compound, space group, system, method, remark, result
OH-terminated a-WO3 (4.1 OH/nm²) as a model for tungsten native oxide, -, "reaction [C4H10O3P]* + Ru(tmm)(CO)3 → [C4H10O3P]Ru(tmm)(CO)2* + CO (Ru(tmm)(CO)3 = tricarbonyl(trimethylenemethane)ruthenium) at a full inhibitor layer of butylphosphonic acid (bound by BuPO3H2 + OH* → PC4H10O3* + H2O; 1.4 per nm²), less one molecule per cell,, surface cell area 1.46 nm², p = 10 Pa", transition-state theory on r2SCAN+rVV10, not checked against measurements; an unconfirmed saddle; one patch of a glass that a learned potential made; with estimated vibrations, "lg(r_net / s⁻¹) per site, competing pathways excluded, T = 150 °C -19.1; lg(r_net / s⁻¹) per site, competing pathways excluded, T = 250 °C -15.6; lg(r_net / s⁻¹) per site, competing pathways excluded, T = 350 °C -13.1"
amorphous sp² network of BN, -, "reaction B-N + H2 → B-H + H-N of one molecule with one B-N bond, at one 1.51 Å bond picked for a low transition state and for a low product, with the attacked B bonded to 3 N, and the leaving N to 3 B at angles of 105° and 135° to the bond, before the molecule comes", r2SCAN+rVV10, the glass is a bond-switching model, Bader atomic charge Q of the attacked boron centre 2.28 e; leaving N Bader charge -2.23 e
TaN, P-6m2, "free-standing 1.23 nm diameter [10-10] nanowire, 56 atoms per repeat, as Ta28N28", r²SCAN, -, "fraction of bulk bonds broken in the ideal cut (bond cutoff 2.67 Å) 19 %; undercoordinated atom fraction (as cut, before relaxation) 50 %"
a-SiO2 with an OH site density of 4.1 sites/nm², -, "reaction [CHO2]* + Ru(EtCp)2 → EtCp* + [CHO2]Ru(EtCp) (Ru(EtCp)2 = bis(ethylcyclopentadienyl)ruthenium) at a full inhibitor layer of HCOOH (bound by HCOOH + OH* → CHO2* + H2O; 4.1 per nm²), surface cell area 1.45 nm², p = 10 Pa", transition-state theory on optB88-vdW//r2SCAN+rVV10, "not checked against measurements; from a constrained structure, not a true saddle; one patch of a glass that a learned potential made; the slab has a lower form; with estimated vibrations", "lg(r_net / s⁻¹) per site, competing pathways excluded, T = 150 °C -30.0; lg(r_net / s⁻¹) per site, competing pathways excluded, T = 250 °C -24.9; lg(r_net / s⁻¹) per site, competing pathways excluded, T = 350 °C -21.4"
SiHF2 adsorbed on the (010) surface of NiSi with mixed Ni/Si termination (lattice parameters b < a < c), -, -, RPBE//rev-vdW-DF2, the same calculation in rev-vdW-DF2 missed its lab check, "ΔEf (vs. HF(g), SiH4(g), H2(g)) -2.56 eV"
"atomic Al overlayer on Al3Ti(110), Al-terminated surface", -, surface cell area 1.4 nm², optB88-vdW//rev-vdW-DF2, not checked against measurements; lies above a mixture of thinner and denser layers in rev-vdW-DF2, mean energy of formation per adsorbate from Al(s) at 8.6 per nm² -0.01 eV; mean energy of formation per adsorbate from Al(s) at 10.7 per nm² -0.01 eV; mean energy of formation per adsorbate from Al(s) at 12.9 per nm² 0.00 eV; mean energy of formation per adsorbate from Al(s) at 15.0 per nm² 0.00 eV
gaseous SnCl3(O2CH), -, name: trichloro(formato)tin, r2SCAN-D4//ωB97X-D3(BJ), not checked against measurements, vertical ionisation energy (VIE) 10.86 eV; IE_ad (rearranged cation structure) 10.22 eV; vertical electron affinity 1.04 eV; EA_adiab 2.52 eV; VDE (anion) 3.72 eV
anatase titanium(IV) oxide, I4_1/amd, "iron atom occupying a titanium lattice site (FeTi), charge +1, spin 3/2, about D2d symmetry, nucleus: O with 1 Fe at 1.85 Å and 2 Ti at 1.98 Å, 1.85 Å from the atom with the most spin, mean of 2 alike", PBEsol on HSE06 geometries, "a lower, rearranged state exists", isotropic ¹⁷O HFCC -2.27 MHz; ¹⁷O anisotropic hfi parameter (A∥ − a)/2 -7.28 MHz; ¹⁷O NQCC -3.35 MHz; N↑ − N↓ in the atom's Voronoi cell 0.098 electrons
Ru(CH3C(CH)CHC(CH2)CH3)(EtCp) adsorbed on Ru(0001), -, -, rev-vdW-DF2, "some starts fell apart, so it may be short-lived", shortest adsorbate-surface Ru-Ru bond length 2.48 Å; nearest surface Ru distance from adsorbate C 2.11 Å; nearest surface Ru distance from adsorbate H 1.97 Å; longest intra-adsorbate C-C bond length 1.52 Å; length of the longest Ru-C bond within the adsorbed species 2.28 Å; C–H bond length in the adsorbate 1.14 Å
gas-phase reaction Cu(NMe2) → Cu + NMe2, -, -, r2SCAN-D4//PBE0-D3(BJ), not checked against measurements, bond dissociation enthalpy at 298 K 189.8 kJ mol⁻¹
Si vacancy on the Hf/Si-terminated (110) surface of FeB-type HfSi, -, ideal bulk-truncated surface, RPBE + transition-state theory with r2SCAN vibrations, "the same calculation in r2SCAN missed its lab check on pure metals' adatoms; a lower path may exist; uses lower magnetic states in which it wasn't relaxed; another, rearranged cut of this plane is lower; this ideal face wouldn't be stable in equilibrium", "decimal logarithm of the defect diffusivity in cm²/s for surface migration along [001] at 300 °C -20.9; lg(δD) for surface mass transport parallel to [001], δD in cm³/s, T = 100 °C, stoichiometric crystal -67.5; lg(δD) for surface mass transport parallel to [001], δD in cm³/s, T = 300 °C, stoichiometric crystal -46.8; lg(δD) for surface mass transport parallel to [001], δD in cm³/s, T = 400 °C, stoichiometric crystal -41.1"
GaN(0001) with OH and H2O coadsorbed in a 3:1 ratio and occupying all top-layer Ga sites, -, "band of the torsion of OH bonded to Ga (mixed with the Ga-O stretch of OH2 bonded to Ga; the 3rd highest in wavenumber of 4 such; 2 modes per cell), cell area 1.0 nm²", GGA-PBEsol, not checked against measurements; the slab has an unscreened polarization field, IR band intensity per simulation cell (electric field along the surface normal) 4.0 km/mol